Compound	Symmetry	System	Functional	Remark	Result
LaTlSe2	R-3m	-	mBJ	doubtful	me* 4.10 m_e
Pt₂CuZn	#47	-	r²SCAN	-	longitudinal sound velocity vl (polycrystalline) 4.280 km/s; aggregate shear-wave velocity VS 2.009 km/s; Debye temperature from elastic wave velocities 280.1 K
MgMnF₆	#149	-	HSE06	-	total magnetic moment per atom 0.4 μ_B/atom
CsPbInBr5Cl	P1	-	PBEsol	doubtful	lattice parameter b 7.372 Å; unit-cell edge length c 7.697 Å; shortest In–neighbor distance in the first coordination shell 2.539 Å; distance from indium to the furthest atom in its first coordination sphere 2.690 Å
NbIr₂	#63	-	SevenNet-0 (machine-learned potential)	doubtful: it relaxed to a cell whose proportions differ from the given one's by over 8%	lowest zone-centre optic mode frequency (negative when imaginary) 61.81 cm^-1
GeH₃BCl₅AsSi	#11	at p = 1 GPa	DD-PBE0	-	calculated bandgap 4.9 eV
Sr₂AgBi	#123	input structure: variant 2 in space group P4/mmm	r²SCAN	-	density 6.296 g/cc; mean distance to the closest neighbouring atom 3.483 Å; lattice parameter a 5.561 Å; unit-cell edge length c 4.196 Å; shortest Bi–X distance (X any atom) 3.483 Å
Li2Ta2Se3S	P3m1	-	PBEsol	-	lowest zone-centre optic mode frequency (negative when imaginary) 41.39 cm^-1; one-third of the trace of the high-frequency dielectric tensor 12.40; orientationally averaged refractive index in the long-wavelength limit 3.521
ordered Ba₃Si₀.₅Ge₀.₅O	#123	-	HSE06	-	modulus of rigidity (Hill average) 28.52 GPa; E_Hill 69.70 GPa; C11 81.79 GPa; C12 21.78 GPa; C13 21.83 GPa; C33 81.70 GPa
Rb2LiAlH6	Fm-3m	-	HSE06	-	lattice parameter a 8.065 Å; density 2.670 g/cc; mean distance to the closest neighbouring atom 2.051 Å
β-silicon nitride	-	-2.4% uniaxial deformation along [0001]	PBEsol	-	average transverse strain 0.451 %
HgCuBrI	#156	-	r²SCAN	-	volume 32 A^3/atom
Fr2NiH4	I4/mmm	-	r²SCAN+rVV10	-	me* 0.48 m_e
Mn₂RuAuSb₂	#115	+2% uniaxial deformation along [110]	PBEsol	-	lattice parameter a 4.322 Å; unit-cell edge length c 6.220 Å; density 9.313 g/cc; mean distance to the closest neighbouring atom 2.624 Å; shortest Sb–neighbor distance in the first coordination shell 2.597 Å; distance from antimony to the furthest atom in its first coordination sphere 3.291 Å
Sc2ZrPd	P4/mmm	-	PBEsol	-	volume 20 A^3/atom
YGaB₂O₆	#148	-	HSE06	-	density 4.528 g/cc; mean distance to the closest neighbouring atom 1.528 Å; lattice parameter a 4.754 Å; unit-cell edge length c 15.53 Å; mean Ga-site bond distance (CN = 6) 1.991 Å